## N2 adsorbed on CH2CHCHCH2-precovered Ru(0001) with 2.0 CH2CHCHCH2 per nm², 1.02 nm² cell
rev-vdW-DF2 results
shortest N-Ru distance (adsorbate N, surface Ru): 1.94 Å
N–N bond length in the adsorbate: 1.13 Å